Within r2SCAN+rVV10 on rescaled r2SCAN geometries, the V_Mo–O complex in tetragonal molybdenum disilicide (MoSi₂) (I4/mmm) (O neighboring 3 Si, incl. Mo vacancy formation, μ_O from O₂(g), μ_Mo from pure Mo) (remark: not checked against measurements; vacancy energies converge slowly with the cell's size in this crystal) is found to have a solution energy E_sol excluding zero-point energy of 1.73 eV and a dissolution energy with r2SCAN zero-point correction of 1.76 eV.

Within r2SCAN with half a core hole, an O atom (neighbours Zn at 1.92 Å (which has 4 O), Zn at 1.95 Å (3 O), Zn at 1.98 Å (4 O), Zn at 2.05 Å (4 O); 2.71 Å from the defect) at an O vacancy (charge 0; the missing O was bonded to 1 In and 3 Zn; nearest metals Zn at 1.5 Å, Zn at 1.5 Å, In at 2.1 Å, Zn at 2.5 Å and Zn at 3.0 Å) in In-Zn-O in the amorphous phase (In:Zn at. ratio 1:3) (1 eV line broadening, absolute energy scale set by the measured peak of ZnO) (remark: such values missed their lab check; a learned potential made the glass; it may ionize in a larger cell) is found to have an O K-edge absorption threshold (taken at a cross-section of 0.25 Mb) of 531.57 eV, a normalized first moment of the O K-edge XAS spectrum over 528–548 eV of 538.70 eV, a position of the 1st of 2 absorption peaks at the O K edge of 537.2 eV and an O K-edge XAS peak position (peak 2 of 2) of 544.8 eV.

Within rev-vdW-DF2, the reaction CH3CH2I* → C2H5* + I* on Ru(0001) precovered with 1.3 hfac per nm² (1.59 nm² cell, hfac: hexafluoroacetylacetonate) (remark: this method missed its lab check on clean surfaces' barriers; the clean surface's cell may differ in width; further bonds break past the saddle) is found to have a difference in gas-referenced transition-state energy between the covered and clean surfaces (covered − clean) of -0.16 eV.

The reaction MoF6 → MoF5* + F* (dissociative adsorption) on clean Cu(111) (slab model with a 0.88 nm² lateral cell) was studied in rev-vdW-DF2//r2SCAN+rVV10 (remark: r2SCAN+rVV10 missed its lab check on barriers; a higher saddle may lie on the way; its electronic state is in doubt; the path was followed in a higher electronic state), where its E_a (relative to the adsorbed state) equals 1.16 eV, its transition-state energy relative to the separated reactants equals 0.35 eV and its E_a,rev equals 0.09 eV.

Within r2SCAN+rVV10, the reaction Si-O + HCl → Si-Cl + H-O of one molecule with one Si-O bond in amorphous SiOₓ with x = 1.75 (modelled as Si40O70) (at one 1.64 Å bond picked for a low product, with the attacked Si bonded to 3 O and 1 Si, and the leaving O to 2 Si at an angle of 139° to the bond, at the transition state) (remark: the glass is a bond-switching model) is found to have a Bader charge on the attacked Si atom of 2.21 e, a q_Bader(leaving O) of -1.53 e, a net Bader charge on the reacting molecule's Cl of -0.67 e and a net atomic charge of the transferred H from Bader analysis of 0.61 e.

Within r2SCAN+rVV10//rev-vdW-DF2, the reaction MoOI* → MoO* + I* on Si-terminated Mo5Si3(110) (remark: this method puts whole depositions too far uphill) is found to have a Δ_rE for separately adsorbed species of 0.41 eV.

The germanium-vacancy pair (GeZr–VO) in baddeleyite (zirconium dioxide) (charge +1, spin 1/2, on the O site with 3 Zr at a mean 2.09 Å, about C1 symmetry, nucleus: O with 1 Ge at 1.96 Å and 2 Zr at 2.09 to 2.11 Å, 1.96 Å from the atom with the most spin) was studied in DD-PBE0 on HSE06 geometries (remark: this charge is never the stable one), where its isotropic ¹⁷O HFCC equals -56.7 MHz, its anisotropic part b of the ¹⁷O hyperfine interaction (A∥ = a_iso + 2b) equals -17.6 MHz, its quadrupolar coupling constant χ of oxygen-17 equals -2.88 MHz and its Voronoi spin population of the atom equals 0.114 electrons.

A manganese interstitial (Mnᵢ) in 4H-silicon carbide (4H host, defect charge +1) was studied in r2SCAN + T-matrix (remark: not checked against measurements; the defect's scattering is probably a little low; a charged defect's resonance can depend on the cell's size), where its lowest resonant phonon-scattering frequency, sharp or broad, from the scattering phase shifts equals 8.8 THz.

Within r2SCAN molecular dynamics, one impact of a neutral 25 eV Ne atom on single free-standing layer of hexagonal BN (incident along the normal, on a line that passes 0.71 Å from B at the top and 0.73 Å from N at the top, slab at 0 K) (remark: one trajectory, not a mean) is found to have a max. Ne depth relative to the highest host atom (positive below, negative above) of -0.73 Å, a distance of closest approach between the projectile and any B atom of 1.20 Å, a distance of closest approach between the projectile and any N atom of 1.45 Å, a maximum recoil energy of any B target atom of 4.13 eV and a maximum recoil energy of any N target atom of 9.58 eV.

a single Sn adatom on uncoated RuO₂(110) (before reaction with the surface) was studied in r2SCAN+rVV10 (remark: this method missed its lab check; the slab's magnetism may be an artefact), where its adatom binding energy E_b, free-atom reference (positive = bound) equals 4.24 eV.

Within r²SCAN, ZrN (Fm-3m) (under a constant hydrostatic pressure of 8 GPa, in tension along [100], other stresses relaxed, stress and strain counted from the hydrostatic state) (remark: not checked against measurements; approximate; only a few wavevectors were tested) is found to have a Cauchy stress at the first lattice instability (soft-phonon type) of 33.4 GPa and a critical engineering tensile strain ε_c for the first lattice instability of 9.6 %.

Bi_4 on hydroxylated monoclinic HfO₂(1̄11), terminal OH density 2.3 nm⁻², bridging OH density 2.3 nm⁻² (lowest-energy isomer identified, without surface reaction) was studied in rev-vdW-DF2 (remark: the same calculation in r2SCAN+rVV10 missed its lab check), where its cluster binding energy per atom vs. separated adatoms on the surface (positive = bound) equals 1.63 eV, its energy required to detach a single atom from the cluster onto the bare surface as an isolated adatom equals 2.65 eV, its binding energy per atom relative to free atoms (positive = bound) equals 2.43 eV and its E_2 + E_2 − E_N (adsorbed clusters, N the total number of atoms) equals 2.12 eV.